With HSE06 + spin-orbit coupling, we obtain for electrons in Ba3ScTe5 [P63/mcm] a S (300 K, doping 1e+18 cm⁻³) of -1 μV K⁻¹, a S (300 K, doping 1e+19 cm⁻³) of -1 μV K⁻¹, a S (300 K, doping 1e+20 cm⁻³) of 3 μV K⁻¹ and a S (300 K, doping 1e+21 cm⁻³) of 7 μV K⁻¹.